Cu2SiSe3 in Cc was studied in HSEsol, where its formation energy equals -0.43 eV per atom.
Ba₂RhCu in P6₃/mmc, hexagonal was studied in rev-vdW-DF2, where its formation energy equals -0.21 eV per atom.
Within r²SCAN+rVV10, Dy₃SnSe₂ in Immm, orthorhombic is found to have a formation energy of -1.71 eV per atom.
Within r2SCAN meta-GGA, layered perovskite praseodymium titanate is found to have a formation energy of -3.57 eV per atom.
TiMn₂Ga₅ in I4/mmm, tetragonal was studied in r2SCAN meta-GGA, where its formation energy equals -0.31 eV per atom.
Within r2SCAN meta-GGA, Er3O4Cl in Cmcm is found to have a formation energy of -3.77 eV per atom.
KNb3O8 in P21/m was studied in HSE06 hybrid DFT, where its formation energy equals -2.72 eV per atom.
YBiO₄ in P2/c, monoclinic was studied in r²SCANh, where its formation energy equals -2.19 eV per atom.